ωB97M-V/SMD//B3LYP-D4 with no outer waters run on aqueous conversion of [Mn(HO2)2(H2O)4] (octahedral, sextet, ligand bound by 2 O, protonated at O ×2) to [Mn(HO2)2(H2O)3] (trigonal bipyramidal, sextet, ligand bound by 2 O, protonated at O ×2), balanced by liquid water; ligand, in any protonation state: peroxide (remark: not checked against measurements) finished: standard free energy change ΔG° at 25 °C = 0.7 kJ mol⁻¹